C3Cr2Sm2(001) [C2/m, No. 12] (Sm-terminated, with C beneath) was studied in r²SCAN, where its average surface stress (f_xx + f_yy)/2 (positive in tension) equals 1.3 N/m.

A H interstitial (H_i) in β-hafnium molybdate [C2/c, No. 15] was studied in r2SCAN with HSE06 band edges, where its (+/0) defect level above the top of the valence band equals 3.29 eV and its (+/0) defect level below the bottom of the conduction band equals 1.08 eV.

Within PBE0, a vacancy–Li defect pair (V_Si–Li_i) in quartz (silicon dioxide) [P3_221, No. 154] (remark: the host may rearrange around v_Si–Li_i(+1)) is found to have a complex binding energy (V_Si^0 + Li_i^+ -> (V_Si-Li_i)^+, energy cost of separating the pair) of -0.08 eV.

Antisite La on the Zr sublattice (LaZr) in lanthanum zirconium oxide pyrochlore was studied in r2SCAN with HSE06 band edges, where its PL FWHM (300 K, electron capture, initial charge 0) equals 0.69 eV.

Within r²SCAN, the (001) surface of FePt5 [Cmmm] (ending in FePt2 over 3 Pt) is found to have a work function Φ of 5.2 eV.

The (101) surface of CoPdP [P4/nmm] (ending in Pd over Co) was studied in r²SCAN, where its work function Φ equals 4.7 eV.

The (110) surface of SrB4S7 [Pmn21] (ending in B over S, from the bulk band edges) was studied in r²SCAN, where its conduction band minimum below the vacuum level equals 3.1 eV.

The (131) surface of PbS [Cmcm] (ending in Pb over S, from the bulk band edges) was studied in r2SCAN+rVV10, where its ionisation energy equals 5.0 eV. Experiment gives PbS (Fm-3m) an ionisation energy of 5 eV (photoemission threshold).